InGaZnO4 in a low-density amorphous state at 5.24 g/cm³, O atom (of a hydroxyl; neighbours In at 2.11 Å (which has 4 O), In at 2.13 Å (5 O); H at 0.964 Å; 0.96 Å from the defect) at an O vacancy holding two H (charge +2; as one H on metal and a hydroxyl; the missing O was bonded to 2 In and 2 Zn; nearest metals In at 2.0 Å, In at 2.2 Å, Zn at 2.2 Å, Zn at 2.3 Å and Ga at 3.4 Å) by LAK on r2SCAN geometries (remark: such values missed their lab check; a learned potential made the glass) → ¹⁷O quadrupolar coupling constant C_Q -7.18 MHz, EFG asymmetry parameter η 0.35